1. Sr2Cu3Al6, (10-10) slab, thickness ≈ 13 Å, indices referred to the ordered cell, Ni substituted for the outermost Cu: DFT-PBEsol WF 3.03 eV
2. CuAuSn (space group F-43m, cubic), (110)-oriented surface, slab thickness = 6.4 Å: DFT-PBEsol WF 4.52 eV
3. AgS2 (space group Fmmm, orthorhombic), 2D sheet, 3-layer stack: r2SCAN+D3(BJ) WF 5.49 eV
4. ScVO3 (space group R-3, rhombohedral), (0001)-oriented surface, slab thickness = 9.3 Å: DFT-PBEsol WF 4.75 eV
5. Mg2Ga (space group R32, rhombohedral), (10-10)-oriented surface, slab thickness = 4.6 Å: DFT-PBEsol WF 3.82 eV
6. MgZrPtAg (space group F-43m), (110) surface, 7.0 Å film: DFT-r2SCAN WF 3.96 eV
7. WN (space group Pm-3m), (110) surface, 12.5 Å film: DFT-HSE06 WF 3.47 eV [expt.: WN (phase not stated): work function 5 eV (capacitor top electrode material)]
8. VIr5 (space group Cmmm), (100) surface, 5.7 Å film: DFT-HSE06 WF 5.16 eV
9. IrPTe, (100) slab, thickness ≈ 10 Å, indices referred to the ordered cell, S substituted for the outermost Te: rMGGAC WF 4.89 eV
10. Mg2PdSn2, (101) slab, thickness ≈ 9 Å, indices referred to the ordered cell, Cd substituted for the outermost Mg: DFT-HSE06 WF 3.94 eV
11. YScGa (space group P4/nmm, tetragonal), (100)-oriented surface, slab thickness = 8.5 Å: r2SCAN+D3(BJ)+SOC WF 2.87 eV
12. BaPd2Au (space group R-3m, rhombohedral), (11-20)-oriented surface, slab thickness = 11.6 Å: v2-sregTM WF 3.64 eV
13. IrSb2 (space group P2_1/c, monoclinic), (001)-oriented surface, slab thickness = 12.2 Å: N12-SX WF 4.39 eV
14. RuIn3, (100) slab, roughly 7 Å in thickness, outermost In sites occupied by Ga: DFT-HSE06 (remark: doubtful: this k-mesh is coarse for a metal) WF 3.88 eV
15. NaCl-type gallium telluride, (110)-oriented surface, slab thickness = 6.1 Å: DFT (LDA) WF 4.91 eV
16. Ti5RhSb2 (space group I4/mcm, tetragonal), (101)-oriented surface, slab thickness = 11.5 Å: DFT-PBEsol WF 3.90 eV
17. LaNiGa3 (space group I-4m2, tetragonal), (100)-oriented surface, slab thickness = 8.4 Å: DFT-r2SCAN WF 3.77 eV
18. Ge3SiC4 (space group Cm, monoclinic), (010)-oriented surface, slab thickness = 13.0 Å: DFT-PBEsol WF 4.82 eV
19. MgYAl (space group P6_3/mmc, hexagonal), (10-10)-oriented surface, slab thickness = 4.4 Å: DFT-HSE06 WF 3.13 eV
20. ScGeTe, (100) slab, film thickness ~10 Å, plane indexed on the ordered lattice: DFT-r2SCAN WF 4.53 eV
21. YSc5S6 (space group C2/m), (010) surface, 5.5 Å film: r2SCAN+SOC WF 2.83 eV
22. Pd2Te2SeS, substitutional B impurity at the Se site in a sheet, 1 out of 4: DFT (LDA) (remark: doubtful) WF 6.29 eV
23. WMo (space group P4/nmm, tetragonal), (100)-oriented surface, slab thickness = 8.9 Å: N12 WF 4.43 eV
24. La2NiAl4Ge2 (space group I4/mmm, tetragonal), (100)-oriented surface, slab thickness = 4.2 Å: DFT-r2SCAN WF 3.67 eV
25. Mg4NiO5 (space group C2/m, monoclinic), (100)-oriented surface, slab thickness = 4.3 Å: r2SCAN+rVV10 (remark: doubtful) WF 4.24 eV
26. Sr4RhAg2, (110) film, about 13 Å thick (on the ordered crystal's own axes), with Na for the outermost Sr: DFT-PBEsol WF 2.77 eV
27. NbTi2C3 (space group P-3m1, trigonal), (10-10)-oriented surface, slab thickness = 10.7 Å: OFR2 WF 3.97 eV
28. Nb3TiC2Ge2 (space group P3m1, trigonal), (11-20)-oriented surface, slab thickness = 6.3 Å: DFT-PBEsol WF 3.99 eV
29. Mg5In4Al (space group P4/mmm, tetragonal), (110)-oriented surface, slab thickness = 9.0 Å: DFT-PBEsol WF 3.98 eV
30. LaNb2Al4 (space group I4/mmm, tetragonal), (100)-oriented surface, slab thickness = 3.5 Å: DFT-PBEsol WF 4.36 eV
31. BaMn2Bi2 (space group I4/mmm, tetragonal), (100)-oriented surface, slab thickness = 4.5 Å: DFT-r2SCAN (remark: not the ground state) WF 3.79 eV
32. Ta5NbW6 (space group Immm, orthorhombic), (001)-oriented surface, slab thickness = 13.6 Å: DFT-r2SCAN WF 4.83 eV